Simulation summary

Crystal; Symmetry; Case; Functional; Remark; Result
D022 titanium trialuminide; -; manganese on the titanium site (MnTi), 1 in 9; r2SCAN; doubtful; net spin moment of the cell 2.895 μB
Rb2SbF5; Cmcm; -; r2SCAN; -; "lattice constant a 6.401 Å; lattice constant b 13.67 Å; lattice constant c 6.818 Å; density 4.315 g/cm³; mean distance to the nearest neighbour 2.248 Å; shortest distance between two atoms 1.963 Å"
Ag5Al7; Pm, no. 6; platinum on the silver site (PtAg) (site 4 of 5), 1 in 10; vdW-DF3-opt2; doubtful: it includes the strain energy of another functional's geometry; substitution energy -1.9 eV
Ni3Cu5In4; P-3m1, no. 164; -; r2SCAN; -; computed band gap 0.0 eV